* C28H24N2O4S4 (space group P-1), under an applied pressure of 1.5 GPa: PET-MAD-S 1.6+D3(BJ) (machine-learned potential) frequency of the lowest Γ-point optical mode (negative values denote imaginary frequencies) 53.81 1/cm
* TiCo2Ni (space group I-4m2): SevenNet-l3i5 (machine-learned potential) frequency of the lowest Γ-point optical mode (negative values denote imaginary frequencies) 167.4 1/cm
* Co2YGe2 (space group I4/mmm): r2SCAN frequency of the lowest Γ-point optical mode (negative values denote imaginary frequencies) 143.1 1/cm
* Mn2SbBi (space group R-3m): PBEsol frequency of the lowest Γ-point optical mode (negative values denote imaginary frequencies) 90.79 1/cm
* Al2Cu4Co (space group R-3m): SevenNet-0 (machine-learned potential) frequency of the lowest Γ-point optical mode (negative values denote imaginary frequencies) 56.04 1/cm
* Pd2ZrMg (space group P63/mmc): EAM (force field) (remark: doubtful: it relaxed to a cell whose proportions differ from the given one's by over 8%) frequency of the lowest Γ-point optical mode (negative values denote imaginary frequencies) 56.96 1/cm
* Al2Co3Nb (space group P4/mmm): MACE-MPA-0 (machine-learned potential) frequency of the lowest Γ-point optical mode (negative values denote imaginary frequencies) 115.3 1/cm
* Sn2TiS3Se3 (space group R3): PET-OMat-S+D3(BJ) (machine-learned potential) frequency of the lowest Γ-point optical mode (negative values denote imaginary frequencies) 52.88 1/cm